triclinic gadolinium aluminum oxide Gd₃AlO₆ (space group P1̄) / HSE06, on the structure from r2SCAN / electronic permittivity in HSE06: 3.86
rhombohedral Sb₂TeSe₂ (space group R3̄m) / HSE06, on the structure from r2SCAN+rVV10 / electronic permittivity in HSE06: 24.80
monoclinic Li₄Ni₃Sn₃Sb₂O₁₆ (space group Cm) / HSE06, on the structure from r2SCAN+U / electronic permittivity in HSE06: 3.71
Na7SbO6 (space group R3) / HSE06, on the structure from r2SCANh / electronic permittivity in HSE06: 2.75
orthorhombic calcium indium oxide Ca₃In₂O₆ (space group Pmc2₁) / HSE06, on the structure from r2SCANh / electronic permittivity in HSE06: 3.69
monoclinic K₂Sb₄S₇ (space group C2/c) / HSE06, on the structure from r2SCAN+rVV10 / electronic permittivity in HSE06: 6.33
YAlCO (space group R-3m) / HSE06, on the structure from r2SCAN+rVV10 / electronic permittivity in HSE06: 6.05
orthorhombic perovskite LaScO₃ / HSE06, on the structure from r2SCAN / electronic permittivity in HSE06: 4.30